Simulation summary

## GaInCu2O4 (P-3m1), at 3 GPa
DFT-PBE results
electron effective mass m*: 0.44 mₑ

## Ga3AlP3N (R3m)
DFT-r2SCAN results
electron effective mass m*: 0.22 mₑ

## ordered GeSe0.5Te0.5, nanosheet, +1.5% biaxial strain in its plane
DFT (LDA) results
remark: doubtful
electron effective mass m*: 0.19 mₑ

## ordered Ba0.75Sr0.25O (Pm-3m), +4.5% uniaxial strain along [001], other dimensions held
DFT-PBE results
electron effective mass m*: 0.53 mₑ

## KTlCl2 (P-3m1)
PW91 results
electron effective mass m*: 0.45 mₑ

## HfSi3O8 (Fmm2)
DFT-PBEsol results
electron effective mass m*: 0.66 mₑ

## germanium monoxide (GeO) (Cmc2_1), at 2 GPa
DFT (LDA) results
electron effective mass m*: 0.31 mₑ

## ordered Hg0.5Zn0.5S (Cm), +1.5% uniaxial strain along [010]
SCAN results
electron effective mass m*: 0.10 mₑ